Computed values

| crystal | case | functional | remark | Al 2p3/2 core-electron binding energy (CEBE) from the adsorbate-free substrate's vacuum level on a scale anchored to one measured line [eV] |
|---|---|---|---|---|
| clean α-Al2O3(0001) surface | surface Al atom (bonded to 6 O; 0.7 Å below the adsorbate-free surface's top heavy atom) beside the adsorbed product of the step Hf(NEtMe)4 → Hf(NEtMe)3* + NEtMe*, coverage 0.73 per nm² | r2SCAN ΔSCF on r2SCAN+rVV10 geometries | its lab check passed, but had no case like this; its calibration, in a metal, may not carry over; the product may have lower forms | 78.57 |